Compound & Symmetry & Case & Theory & Remark & Result & measured \\
\hline
Mo2Se2STe & - & sheet & DFT-PBEsol & doubtful & ionisation energy 5.00 eV & - \\
tetragonal Ruddlesden-Popper Hf2Sr3O7 & I4/mmm & +2% [110] uniaxial strain, lateral dimensions fixed & DFT-PBEsol & - & electron effective mass m* 0.50 m₀ & - \\
GaAlSb2 & P-4m2 & - & SevenNet-l3i5 (machine-learned potential) & - & E_f -0.15 eV/atom & - \\
ReTi3S8 & Pmm2 & - & DFT-PBE & doubtful: it includes the strain energy of another functional's geometry & E_f -0.98 eV/atom & - \\
BiAgSbCl & R3m & external pressure of 1 GPa & DFT (LDA) & - & calculated lowest direct bandgap 0.823 eV & - \\
SnSi2Ge3 & P3m1 & -0.5% biaxial strain parallel to (0001) & DFT-r2SCAN & - & strain along the (0001) plane normal 0.187 % & - \\
anatase-type ZrO2 & I41/amd & on the lattice of SnO2 & GW (G0W0@PBE) & - & calculated bandgap energy 5.53 eV & ZrO2 (phase not stated): band gap 5.8 eV (gate oxide) \\
Ba3GeS4 & Pm-3m & - & optB88-vdW & - & lowest optical phonon frequency at Γ (imaginary shown as negative) -200.1 cm-1 & - \\
SnPbTe2 & P4/mmm & uniaxial strain ε = +2.4% along [001] & WC & - & E_strain 6.582 meV/atom; uniaxial stress (tension positive) 2.717 GPa & - \\
LaYO3 & C2/m & - & HSE06@PBE & - & calculated lowest direct bandgap 6.018 eV & - \\
TiNbCN & R3m & - & DFT-r2SCAN & - & electronic density of states near the Fermi level (within about 0.2 eV) 0.337 states/eV per atom; average Fermi velocity 6.391 10⁵ m/s & - \\
Nb2Sc2CN3 & R-3m & -2% biaxial strain parallel to (0001) & DFT-PBEsol & - & a-axis length 3.089 Å; length of lattice vector c 31.25 Å; volumetric mass density 6.360 g/cm^3; mean nearest-neighbor separation 2.184 Å; smallest first-neighbour distance of niobium 2.157 Å; maximum first-shell Nb–neighbour separation r_max 2.180 Å & - \\